Simulation summary

## TaNa2CsSe3O (Cm), under 2 GPa
mTASK results
directional harmonic mean hole mass ⟨1/mh*⟩⁻¹: 1.363 m0

## B6As5Sb (Pm)
r²SCAN results
directional harmonic mean hole mass ⟨1/mh*⟩⁻¹: 0.228 m0

## Cd4Bi2O (cadmium bismuth oxide) (I4/mmm)
GGA-PBEsol results
cell volume per atom: 23 Å3/atom

## Co-Ni compound Co3Ni5 (I-4m2), keeping the Rh3Ni5 lattice
GGA-PBEsol results
electronic density of states near the Fermi level (within about 0.2 eV): 1.376 states/eV per atom
DOS spin polarization near EF: -77.49 %
G_VRH: 78.85 GPa
E_VRH: 196.1 GPa
elastic modulus C11: 195.8 GPa
elastic modulus C12: 100.2 GPa

## CAuClSe (Cmcm)
r2SCAN0 results
calculated Eg (direct): 3.923 eV

## AuCuS (gold copper sulfide) (Cmcm)
optPBE-vdW results
Debye temperature from elastic constants: 176.9 K

## CaTeF6 (C2/m)
WC results
calculated Eg (direct): 4.481 eV

## ordered Ga0.5Al0.5Sb (Pmm2)
PET-OMAD-S+D3(BJ) (machine-learned potential) results
cell volume per atom: 28 Å3/atom

## V-Nb compound V2Nb7 (C2/m), under 2 GPa
HSE results
electronic density of states near the Fermi level (within about 0.2 eV): 1.085 states/eV per atom

## Ca2IrO4 (I4/mmm)
HSE results
remark: doubtful: the cell isn't fully relaxed
formation energy from the elements: -1.9 eV atom⁻¹

## Ag4Al3GaTe8 (Cm)
HSE results
remark: doubtful
calculated Eg (direct): 0.475 eV

## carbon dioxide (Pbcn), under 4.5 GPa
GW (G0W0@HSE06) results
calculated VBM–CBM gap: 10.9 eV

## FeIr2Al4 (P4/mmm)
WC results
electronic density of states near the Fermi level (within about 0.4 eV): 0.357 states/eV per atom

## Pb3Sc2O6 (lead scandium oxide) (I4/mmm)
HSE results
D_calc: 7.915 g/cm³
mean nearest-neighbor separation: 2.146 Å
lattice parameter a: 4.074 Å
unit cell dimension c: 20.42 Å
Pb-site bond distance averaged over the first neighbor shell: 2.599 Å

## Mg6Pd2AlGa (Pmm2), +1% uniaxial strain along [010], other dimensions held
GGA-PBEsol results
remark: doubtful
energy relative to the unstrained structure: 0.520 meV/atom

## Ta-Rh-Ni compound TaRhNi4 (F-43m)
optB88-vdW results
electronic density of states near the Fermi level (within about 0.2 eV): 1.105 states/eV per atom

## Ba2ScFeO6 (barium scandium iron oxide) (P4/mmm), P4/mmm configuration, 67% heteroatomic pairs
GGA-PBEsol results
net magnetic moment μ: 0.3 μB/atom

## Pt-Fe compound Pt3Fe4 (R3)
PET-OMat-S (machine-learned potential) results
G_VRH: 55.27 GPa
E_VRH: 149.3 GPa
elastic modulus C11: 264.5 GPa
elastic modulus C12: 141.0 GPa
elastic modulus C13: 105.4 GPa
elastic modulus C33: 272.6 GPa

## In3AsSb2 (P-3m1), P-3m1 configuration, 33% heteroatomic pairs
DFT-LDA results
calculated VBM–CBM gap: 0.0 eV

## TaPtGe (Pnma)
PET-OMat-S (machine-learned potential) results
lowest q = 0 optical phonon frequency ν_opt (minus sign if imaginary): 46.59 1/cm

## LuScRh2Te2 (P-4m2)
PET-OMat-S (machine-learned potential) results
elastic modulus C44: 58.02 GPa
Poisson's ratio νH in the Hill approximation: 0.287
longitudinal sound velocity vl (polycrystalline): 4.574 km s⁻¹
transverse elastic wave velocity in the polycrystal: 2.502 km s⁻¹
Debye temperature from elastic constants: 298.4 K

## Mg-Pd-Cu compound Mg2PdCu3 (R-3m)
PET-OMat-S (machine-learned potential) results
cell volume per atom: 15 Å3/atom

## C6H4F4I2N2 (P-1)
r2SCAN+D3(BJ) results
calculated VBM–CBM gap: 3.5 eV

## Mo2Ga2C (molybdenum gallium carbide) (P6_3/mmc)
WC results
electronic density of states near the Fermi level (within about 0.2 eV): 0.419 states/eV per atom